Computed values

Crystal & Method & Remark & Result \\
\hline
gas-phase reaction Mo(CH2CHCH2)Cp(CO)2 → MoCp(CO)2 + CH2CHCH2 & CCSD(T)//PBE0-D3(BJ) & not checked against measurements; a ground state's spin is unsure; the program warned about an electronic state & ΔH_rxn at 298 K 353.6 kJ/mol \\
gas-phase reaction TiH4 + H2O → TiH3(OH) + H2 & CCSD(T)//PBE0-D3(BJ) & not checked against measurements & heat of reaction at 298 K (ΔH, negative if exothermic) -203.9 kJ/mol \\